[HSE06] amorphous SiO2 on amorphous InGaZnO4, In atom (bonded to 5 O at 2.09 to 2.20 Å; 0.9 Å into the amorphous InGaZnO4 from the interface) in a stack (remark: one small model of the interface): IAO atomic charge of indium in the electronic ground state = 1.26 e
[HSE06] Al₂O₃/As-terminated In₀.₅Ga₀.₅As(001), In atom (bonded to 3 As at 2.55 to 2.56 Å; 4.2 Å from the defect's centre; 5.7 Å into the In0.5Ga0.5As from the interface) at O on As's site with added H (charge +2; 3.0 Å into the In0.5Ga0.5As from the interface) in a stack (remark: one small model of the interface; the alloy is an ordered stand-in): IAO atomic charge of indium in the electronic ground state = 0.39 e
[HSE06] amorphous Al₂O₃ on an amorphous InGaZnO₄ substrate, In atom (bonded to 5 O at 2.04 to 2.23 Å; 6.5 Å into the amorphous InGaZnO4 from the interface) in a stack (remark: one small model of the interface): IAO atomic charge of indium in the electronic ground state = 1.18 e